Ga₂InSb₃ in Cm / DFT (PBE) (remark: doubtful: it relaxed to a cell whose proportions differ from the given one's by over 8%) / Debye temperature derived from elastic moduli: 222.6 K
Mg₄Se₃Te in Cm / DFT (PBEsol) / Debye temperature derived from elastic moduli: 224.1 K
CdMnO₇V₂ in C2 / CHGNet 0.3.0 (machine-learned potential) (remark: not the ground state) / Debye temperature derived from elastic moduli: 292.4 K
CaMgO₄ in P2₁/c / DFT (PBEsol) / Debye temperature derived from elastic moduli: 543.6 K
Al₂AsP in Pmn2₁ / PET-OMAD-S (machine-learned potential) / Debye temperature derived from elastic moduli: 423.5 K
Hg₄S₃Se in P4̄3m / Stillinger-Weber (force field) / Debye temperature derived from elastic moduli: 192.2 K
AsIn₃NP in Imm2 / DFT (PBEsol) / Debye temperature derived from elastic moduli: 272.7 K
Ge₈TiW₃ in Pm / PET-MAD-S 1.6 (machine-learned potential) / Debye temperature derived from elastic moduli: 413.4 K
Cd₂Hg₆SSeTe₆ in R3m / PET-MAD-S 1.6 (machine-learned potential) / Debye temperature derived from elastic moduli: 133.1 K
BaCuNaO₂ in C2/c / DFT (PBE) / Debye temperature derived from elastic moduli: 205.9 K
Cd₃S₈Zn₅ in Pm / PET-OMat-S (machine-learned potential) / Debye temperature derived from elastic moduli: 287.7 K
Al₂GaInO₆ in R3 / MACE-MPA-0 (machine-learned potential) / Debye temperature derived from elastic moduli: 647.8 K
InGaAl2Sb4 in Cm / MACE-MPA-0 (machine-learned potential) / Debye temperature derived from elastic moduli: 230.6 K
Mg₄N₈Si₃Sn in P3m1 / MACE-MPA-0 (machine-learned potential) / Debye temperature derived from elastic moduli: 530.8 K
Br₂ClIK₄ in I4/mmm / PET-OMat-S (machine-learned potential) / Debye temperature derived from elastic moduli: 154.8 K
MgO₈Sn₂Zn₃ in R3̄m / MACE-MPA-0 (machine-learned potential) / Debye temperature derived from elastic moduli: 443.5 K